First-principles data

crystal  symmetry  system  functional  remark  result
ordered Hf₀.₅Zr₀.₅O₂  Pc  F-for-O substitution paired with a Ga-for-Hf substitution (F_O–Ga_Hf), polar orthorhombic phase, alternating Hf/Zr (001) layers, charge state 0, O site coordinated by 2 Hf (2.04–2.13 Å) and 1 Zr (2.17 Å)  r2SCAN meta-GGA  such values missed their lab check, which had only other elements  initial-state Zr 3d binding-energy shift from the perfect crystal (one atom 2.8 Å from the defect's centre) 0.09 eV; initial-state Zr 3d binding-energy shift from the perfect crystal (one atom 4.4 Å from the defect's centre) -0.17 eV
O vacancy near the interface in HfO₂/SiO₂/Si(001)  -  0.3 Å into the Si from interface 1, the upper (001) face of Si against SiO2, total charge 0, reaction: Si-Si + H2 → Si-H + H-Si  HISS  one path at one site in one model; not checked against measurements  energy of the initial state relative to the neutral site alone and H2 in the gas -0.24 eV; energy of the transition state relative to the neutral site alone and H2 in the gas 2.30 eV; energy of the final state relative to the neutral site alone and H2 in the gas 0.54 eV
indium gallium zinc oxide  R3m  Li interstitial (Liᵢ), ordered structure, +1 charge state, defect concentration 1×10²⁰ cm⁻³, electron-phonon scattering neglected  r2SCAN + T-matrix and Boltzmann transport  this method missed its lab check on dopants that give free carriers; the defect's scattering is probably a little low; the real, disordered material conducts heat much less well  mean phonon-defect scattering rate from the force-constant change alone (0.5 THz) 0.014 ns⁻¹; mean phonon-defect scattering rate from the force-constant change alone (1 THz) 0.21 ns⁻¹; mean phonon-defect scattering rate from the force-constant change alone (1.5 THz) 1.3 ns⁻¹; mean phonon-defect scattering rate from the force-constant change alone (2 THz) 4.5 ns⁻¹; mean phonon-defect scattering rate from the force-constant change alone (3 THz) 48 ns⁻¹; mean phonon-defect scattering rate from the force-constant change alone (4 THz) 53 ns⁻¹
Ni(PF₃)₃···HI precursor complex on the gas-phase oxidative-addition pathway to NiHI(PF₃)₃  -  spin multiplicity 1  r2SCAN-D4//ωB97X-D3(BJ) (ωB97X-V for some structures)  not checked against measurements  enthalpy at 298 K relative to the separated reactants -70.2 kJ/mol
gaseous Rh(MeCp)  -  name: (methylcyclopentadienyl)rhodium  ωB97M-V//ωB97X-D3(BJ)  -  change in the cation's energy on relaxing from the neutral's geometry -0.21 eV; change in the anion's energy on relaxing from the neutral's geometry -0.03 eV
cleavage of the Si-N bond in Si(NHSiH₃)₂F-NHSiH₃ (Si3N4 cluster model) by aqueous F⁻ in the presence of NH₄⁺  -  associative mechanism, 3 additional explicit waters, preformed etchant complex at 1 mol/L  PBE0-D3(BJ)/SMD//B3LYP-D4  this method missed its lab check  Gibbs energy of the product complex relative to the separated reactants (25 °C) -16.4 kJ/mol
monoclinic HfO2  P21/c  Ti on Hf's site, charge +1, spin 1/2, about C1 symmetry, nucleus: O with 1 Ti at 2.07 Å and 2 Hf at 2.23 to 2.27 Å, with the most spin  HSE06 hybrid DFT  -  isotropic ¹⁷O hyperfine coupling a -48.7 MHz; axial ¹⁷O hyperfine coupling b (A∥ = a + 2b) -122 MHz; quadrupole coupling eQVzz/h of ¹⁷O -13.8 MHz; field-gradient asymmetry η 0.26; net spin on the atom (in its Voronoi cell) 0.826 electrons; net s spin on the atom (in its PAW sphere) 0.012 electrons
the reaction Ir(MeCp)* + H* → Ir* + MeCpH* on Ir(211)  -  MeCpH: 1-methylcyclopentadiene  r2SCAN+rVV10//rev-vdW-DF2  the same calculation in rev-vdW-DF2 missed its lab check; the saddle is only one stage's, and another may be higher; the barrier may be too low, as DFT didn't follow the whole path; DFT didn't follow the whole path  activation barrier from the separately adsorbed reactants 1.80 eV
amorphous oxide with a metal composition of In:Ga:Zn = 5:1:3  -  O atom (bonded to 1 In and 3 Zn at 1.94 to 2.23 Å), defect-free quenched configuration #2  r2SCAN with semicore states  such values missed their lab check; a learned potential made the glass  quadrupole coupling C_Q of ¹⁷O 3.46 MHz
(0001)-oriented α-Al₂O₃ with its surface hydroxylated to 15.3 bridging OH per nm²  -  C atom (in C12H30HfN3; bonded to 2 H, N and C; one of 6 alike) of the adsorbed product of the step O-H* + Hf(NEt2)4 → O-Hf(NEt2)3* + HNEt2, adsorbed at a surface density of 0.73 × 10¹⁴ per cm²  r2SCAN+rVV10  the product may have lower forms  shortest bond length C-H 1.09 Å; longest bond length C-H 1.10 Å; bond length C-N 1.47 Å; bond length C-C 1.53 Å; height above the adsorbate-free surface's top heavy atom 4.5 Å
Ru(0001) (clean surface)  -  reaction Ta(NMe2)5 → Ta(NMe2)4* + NMe2* (Ta(NMe2)5 = pentakis(dimethylamido)tantalum) at a full inhibitor layer of butanethiol (bound by BuSH → C4H9S* + ½ H2; 5.7 per nm²), less one molecule per cell,, 1.57 nm² supercell, gas pressure 10 Pa  transition-state theory on optB88-vdW//r2SCAN+rVV10  not checked against measurements; from a constrained structure, not a true saddle; with estimated vibrations  log10 of the rate constant of the reaction from the adsorbed state in s⁻¹ (250 °C) -50.5
reaction MoCl* → Mo* + Cl* on Mo/N-terminated β-Mo2N(001)  -  -  harmonic transition-state theory on optB88-vdW//rev-vdW-DF2  the same calculation in rev-vdW-DF2 missed its lab check on barriers  log10 of the forward rate constant in s⁻¹ (200 °C) 6.7; log10 of the forward rate constant in s⁻¹ (300 °C) 7.7; log10 of the forward rate constant in s⁻¹ (400 °C) 8.4; log10 of the backward rate constant in s⁻¹ (300 °C, per site at unit coverages) 11.3
O vacancy plus added NH near the interface between amorphous HfO₂ and the amorphous In₂O₃ beneath it  -  0.0 Å deep in a-HfO₂, measured from interface 1  HISS  one site in one model; a lower structure may be missing; the passivant doesn't stay bonded at the defect; includes a wider rearrangement of the stack; its depth differs with its charge; not checked against measurements  passivation reaction energy (negative if exothermic) exchanging atoms with N2 molecules and H2 molecules (Fermi level at mid-gap of amorphous In2O3) 0.17 eV; passivation reaction energy (negative if exothermic) from NH3, releasing H2 (Fermi level at mid-gap of amorphous In2O3) 1.40 eV
reaction [Cu(H₂O)₄]⁺ + C₂H₃N₄⁻ ⇌ [Cu(C₂H₄N₄)(OH)] + 3 H₂O in aqueous solution  -  ligand, in any protonation state: 3-amino-1,2,4-triazole  r2SCAN-D4/SMD//B3LYP-D4 with no outer waters  the same calculation in ωB97M-V/SMD missed its lab check; the method's mean absolute error on like measurements is 8.8 log units  log10 of the binding constant at 25 °C 19.5
CoCp(CO)2 adsorbed on AlN(0001), with NH2 on three in four of the top Al atoms and NH3 on the rest  -  intact molecule, surface coverage 1.00 nm^-2  r2SCAN+rVV10  the slab has an unscreened polarization field  net Bader charge on the adsorbate -0.02 e; vacuum level shift on adsorption -0.30 eV
formation of the ReO₂(NH₂)⁺/O⁻ ion pair in electron collisions with free ReO₃(NH₂) molecules  -  -  ωB97M-V//ωB97X-D3(BJ)  not checked against measurements  thermochemical threshold energy at 0 K 13.20 eV
AlH₃(ads) on Ni(111)  -  -  optB88-vdW//rev-vdW-DF2  the same calculation in rev-vdW-DF2 missed its lab check  adsorption energy (negative if bound) -2.32 eV; formation energy (against Al(s) and H2(g)) -1.11 eV
the gas-phase reaction Ru(cyclo[CHCHCHCHN])(EtCp) + Si(OH)4 → Ru(cyclo[CHCHCHCHN])(OSi(OH)3) + EtCpH  -  second reactant: a molecular model of a silanol, in a model with no Si-H; surface modeled: silica; EtCpH: 1-ethylcyclopentadiene  transition-state theory with Eckart tunneling on r2SCAN-D4//ωB97X-D3(BJ)  not checked against measurements  log10 of the rate constant in cm³ molecule⁻¹ s⁻¹ (100 °C, high-pressure limit) -39.7; log10 of the rate constant in cm³ molecule⁻¹ s⁻¹ (200 °C, high-pressure limit) -33.2; log10 of the rate constant in cm³ molecule⁻¹ s⁻¹ (300 °C, high-pressure limit) -29.2; log10 of the rate constant in cm³ molecule⁻¹ s⁻¹ (400 °C, high-pressure limit) -26.9
amorphous In₂O₃  -  In atom (neighbours O at 2.11, 2.13, 2.16, 2.17 and 2.30 Å; H at 1.89 Å; nearest metal In at 3.16 Å; 1.89 Å from the defect) at interstitial H (charge -1; as H on metal; nearest metals In at 1.9 Å, In at 2.0 Å, In at 2.9 Å, In at 3.1 Å and In at 3.1 Å)  HSE06 on r2SCAN geometries  such values missed their lab check, which had only other elements; a learned potential made the glass; usually not the lowest form at this charge  quadrupole coupling C_Q of ¹¹⁵In -113 MHz; field-gradient asymmetry η 0.66
gas-phase dissociation AlMe2(iBu) → AlMe(iBu) + CH3  -  -  B2GP-PLYP-D3(BJ)//ωB97X-D3(BJ)  not checked against measurements  bond dissociation energy at 0 K 3.45 eV
magnesia  Fm-3m  Gaᵢ migration, path: the lowest for long-range travel, charge +3  GGA-PBEsol  not checked against measurements  migration barrier 0.71 eV
α-cristobalite SiO2(101) with 4.9 NH2 per nm²  -  reaction NH2* + aniline → NHPh* + NH3 (surface group's replacement), 1.63 nm² cell  rev-vdW-DF2//r2SCAN+rVV10  not checked against measurements; the surface is metastable, as it has a lower form  activation barrier (from the adsorbed state) 1.47 eV; transition-state energy (relative to the separated reactants) 0.79 eV; reverse barrier (from the adsorbed products) 1.43 eV; overall barrier (largest rise from any state to a later one, desorption included) 1.47 eV
CoCp(CO)2 adsorbed on Si-terminated CoSi2(111) precovered with 16.1 Si per nm²  -  cell cross-section 1.49 nm^2  r2SCAN+rVV10//rev-vdW-DF2  the same calculation in rev-vdW-DF2 missed its lab check on clean surfaces  adsorption energy (negative if bound) -1.11 eV; change in adsorption energy from the clean surface (positive if weaker) 0.52 eV
SiCH₃* + H* → CH₄* + Si* on an Si-terminated tetragonal-phase WSi₂(112) slab  -  -  optB88-vdW//rev-vdW-DF2  not checked against measurements  reaction energy (each species adsorbed separately) 0.50 eV
gas-phase dissociative ionization e⁻ + SrMe → Sr⁺ + CH3 + 2 e⁻  -  -  r2SCAN-D4//ωB97X-D3(BJ)  not checked against measurements  thermochemical threshold energy at 0 K 7.03 eV
P21/c Hf₀.₅Zr₀.₅O₂ with 6.25% of the cations replaced by Si  -  εxx = εyy = -2% referred to the polar phase's (001) plane, this phase's own lowest-energy orientation, one SQS realization, Hf₁₅Zr₁₅Si₂O₆₄  r2SCAN+rVV10  the monoclinic phase is strongly distorted  mean Bader charge of Si 3.30 e; mean Bader charge of Hf 2.72 e; mean Bader charge of Zr 2.68 e; mean Bader charge of O -1.37 e
amorphous oxide with a metal composition of In:Ga:Zn = 1:1:2  -  O atom (neighbours Zn at 1.95 Å (which has 5 O), Zn at 1.99 Å (4 O), In at 2.10 Å (5 O), Zn at 2.12 Å (4 O)), pristine, quenched model 3, 1 eV broadening, energies calibrated against the measured ZnO peak  r2SCAN with half a core hole  not checked against measurements; a learned potential made the glass  peak cross-section of the O K-edge absorption (1st of 2 peaks) 1.48 Mb; peak cross-section of the O K-edge absorption (2nd of 2 peaks) 0.53 Mb
gaseous MoO2F  -  -  ωB97M-V//PBE0-D3(BJ)  -  ground-state spin multiplicity 2
NH₂/NH-terminated β-Si₃N₄(0001) with 6.0 NH₂ nm⁻² and 6.0 NH nm⁻²  -  surface N atom (bonded to 2 Si, and to Zr of the adsorbate; 1.4 Å below the adsorbate-free surface's top heavy atom) beside the adsorbed product of the step N-ZrCl3* + NH3 → N-ZrCl2(NH2)* + HCl (earlier: ZrCl4 binds at N-H and loses Cl as HCl), adsorbed at a surface density of 0.67 × 10¹⁴ per cm²  r2SCAN ΔSCF on r2SCAN+rVV10 geometries  its lab check passed, but had no case like this; the product may have lower forms  core-level N 1s binding energy (from the vacuum level of the adsorbate-free surface, calibrated to one measured line) 399.68 eV; core-level N 1s binding-energy shift (relative to the substrate's own line) -0.74 eV; initial-state part of the N 1s shift (relative to the substrate's own line) -0.53 eV; final-state (screening) part of the N 1s shift (relative to the substrate's own line) -0.21 eV
gas-phase reaction TaCl4(OH) → TaCl4 + OH  -  -  PBE0-D3(BJ)  -  Ta-O distance to the leaving ligand in the reactant 1.865 Å; total Wiberg-Mayer bond order to the leaving ligand 1.09; relaxed force constant of the bond that breaks 393 N/m; Bader charge on the leaving ligand in the reactant -0.52 e; electronic dissociation energy to unrelaxed fragments 503 kJ/mol
freestanding 6-cation-layer (001) slab cleaved from bulk C2/m β-Ga₂O₃  -  indices based on a 12.2 × 3.0 × 5.8 Å unit cell, 2×1 supercell, coverage of 1 H₂O per 37 Å² on each side  LDA on r2SCAN+rVV10 geometries  not checked against measurements; sensitive to the arrangement of H  magnitude of the difference between its faces' vacuum levels 0.00 eV
reaction of HfI₄ with CH₃OH to form Hf(CH₃O)I₃ and HI in the gas phase  -  -  PBE0-D3(BJ)//ωB97X-D3(BJ)  the same calculation in ωB97M-V missed its lab check on transition metals' reaction enthalpies  reaction enthalpy at 298 K -17.3 kJ/mol